DFT results

At the PBEsol ΔSCF on r2SCAN+rVV10 geometries level, a C atom (in C10H16, which has no bond to the surface; bonded to 3 C; one of 4 alike) of reacted Sr(C5Me5)2 (split into C10H15Sr (on O) and C10H16 (with H from the slab, with no bond to the surface)) on silanol-terminated SiO$_{2}$ (α-cristobalite, (101) face) with 4.9 single ≡Si–OH sites per nm² (areal coverage of 0.61 per square nanometer) (remark: its lab check passed, but had no case like this; other products may be lower) shows a C 1s binding energy (referenced to the vacuum level of the adsorbate-free surface, calibrated to one measured line) of 289.67 eV.
At the r2SCAN level, substitutional La on the Ta site in amorphous Ir$_{45}$Ta$_{55}$ (site-averaged) (remark: not checked against measurements; a learned potential made the glass; only 2 sites gave a value) shows an E$_{f}$ of the substitutional defect relative to bulk La and bulk Ta of 3.09 eV.